With SevenNet-0 (machine-learned potential), we obtain for Ta2Nb4C3 [No. 12] (C2/m order with 39% unlike pairs) an energy difference ΔE with respect to the C2/m arrangement having 50% dissimilar-atom pairs of 1.715 meV atom⁻¹.
With DFT-r2SCAN, we obtain for In5Al3N8 [P1] an energy difference ΔE with respect to the C2/m arrangement having 50% dissimilar-atom pairs of -287.8 meV atom⁻¹.
With DFT (LDA), we obtain for AlSc2N3 [No. 12] an energy difference ΔE with respect to the C2/m arrangement having 50% dissimilar-atom pairs of -47.08 meV atom⁻¹.
With PET-OMAD-S (machine-learned potential), we obtain for Pt3S2Se4 [No. 12] (C2/m order with 39% unlike pairs) (remark: doubtful: it includes the strain energy of another functional's geometry) an energy difference ΔE with respect to the C2/m arrangement having 50% dissimilar-atom pairs of -0.825 meV atom⁻¹.